perovskite SrTiO3 with 4 Ca for Sr in 8 formula units, one quasi-random cell, stress-free, space group Pmm2 by r2SCAN+rVV10 (remark: not checked against measurements) -> mean bond length of Sr 2.678 Å, shortest bond of Sr 2.455 Å, effective coordination number of Sr 10.3, largest displacement of Sr from its ideal site 0.17 Å, mean bond length of Ca 2.508 Å, shortest bond of Ca 2.375 Å
perovskite CaTiO3, (001) film at -1% biaxial strain, space group Pm, pseudocubic axes a ≤ b by PBEsol on r2SCAN+rVV10 geometries (remark: this method missed its lab check) -> optical permittivity along a 6.26, optical permittivity along b 6.26, optical permittivity along c 6.15
Ge, substitutional Sn (Sn_Ge), uncharged defects, concentration 1×10^20 cm^-3 by r2SCAN + T-matrix and Boltzmann transport (remark: this method missed its lab check) -> mean phonon-defect scattering rate (0.5 THz) 0.0065 ns⁻¹, mean phonon-defect scattering rate (1 THz) 0.14 ns⁻¹, mean phonon-defect scattering rate (1.5 THz) 1.8 ns⁻¹, mean phonon-defect scattering rate (2 THz) 37 ns⁻¹, mean phonon-defect scattering rate (3 THz) 21 ns⁻¹, mean phonon-defect scattering rate (4 THz) 4.2 ns⁻¹
a shorted capacitor of polar (Pca21) Hf0.5Zr0.5O2 (001) between Pd(111) electrodes, 8 cation planes thick, ordered alloy, fcc Pd strained to fit the film, abrupt single-domain model, polarization counted from cubic fluorite by r2SCAN+rVV10 (remark: not checked against measurements) -> mean out-of-plane polar cation-anion offset in the bulk 0.29 Å